Computed values

Task: estimate the r2SCAN meta-GGA result for a (22-1)-oriented monoclinic hafnium molybdate surface (C2/c) (remark: perhaps lowered by a distortion).
Answer: surface energy σ 0.66 J/m2

Q: What does r2SCAN meta-GGA give for a (10-13)-oriented Sn<sub>2</sub>Cu<sub>3</sub>Sb surface (P6<sub>3</sub>/mmc)?
A: The surface energy σ is 0.76 J/m2.

Task: estimate the r2SCAN meta-GGA result for a (10-17)-oriented Zr<sub>2</sub>Sc<sub>3</sub>N<sub>4</sub> surface (R-3m).
Answer: surface energy σ 1.59 J/m2

Q: What does r2SCAN meta-GGA give for a (111)-oriented SnCd<sub>4</sub>Li<sub>5</sub>Sb<sub>3</sub> surface (P-42m) (remark: may be polar)?
A: The surface energy σ is 0.45 J/m2.

Q: What does r2SCAN meta-GGA give for a (010)-oriented NiCo<sub>2</sub>B surface (Pnma)?
A: The surface energy σ is 2.77 J/m2.

Task: estimate the r2SCAN meta-GGA result for the (100) surface of TiTaO3N (P212121).
Answer: surface energy σ 1.45 J/m2

Task: estimate the r²SCAN+U result for a (2-1-13)-oriented TiMnBi<sub>2</sub>O<sub>6</sub> surface (R3).
Answer: surface energy σ 0.84 J/m2

Q: What does r²SCAN+rVV10 give for the (212) surface of HfTa2Sb (P42/mmc)?
A: The surface energy σ is 1.94 J/m2.

Task: estimate the DFT (PBEsol) result for a (10-10)-oriented Al<sub>3</sub>IrHf<sub>2</sub> surface (P6<sub>3</sub>/mmc).
Answer: surface energy σ 1.82 J/m2

Task: estimate the r²SCAN+rVV10 result for a (102)-oriented Sn<sub>2</sub>InBr<sub>5</sub> surface (I4/mcm).
Answer: surface energy σ 0.20 J/m2

Task: estimate the r²SCAN+rVV10 result for the (401) facet of downeyite (selenium dioxide) (remark: perhaps lowered by a distortion).
Answer: surface energy σ 0.47 J/m2

Task: estimate the r2SCAN meta-GGA result for a (11-1)-oriented terbium niobate surface (P2/c).
Answer: surface energy σ 0.93 J/m2

Task: estimate the r2SCAN meta-GGA result for a (010)-oriented IrOsGeP<sub>3</sub> surface (Pm).
Answer: surface energy σ 1.66 J/m2

Q: What does r2SCAN meta-GGA give for a (302)-oriented pyrite-type magnesium ditelluride surface?
A: The surface energy σ is 0.42 J/m2.

Task: estimate the r2SCAN meta-GGA result for the (100) surface of Cu7S3Cl4 (Cm).
Answer: surface energy σ 0.12 J/m2

Q: What does r2SCAN meta-GGA give for a (100)-oriented Cu<sub>2</sub>Co<sub>2</sub>Hf<sub>3</sub>Sb<sub>4</sub> surface (P-4m2) (non-spin-polarized) (remark: may be polar)?
A: The surface energy σ is 1.50 J/m2.